[r2SCAN ΔSCF] amorphous Al2O3 between TaN(001) electrodes with 4.8 more O per nm², N atom (bonded to 6 Ta at 2.19 to 2.29 Å; 3.1 Å from the defect's centre; 2.3 Å into the electrode from the electrode's outer plane) at an N vacancy (in the electrode's outer plane) in a stack (remark: atoms' shifts narrowly missed their lab check; one small model of the interface; the stack has a lower, rebuilt form): XPS binding-energy shift of N 1s from the same atom's defect-free value = -0.37 eV
[optB86b-vdW on r2SCAN geometries] V₂N in P3̄1m, Mn_V defect (remark: not checked against measurements): defect formation energy of dissolved Mn, chemical potentials fixed by bulk Mn and bulk V = 1.22 eV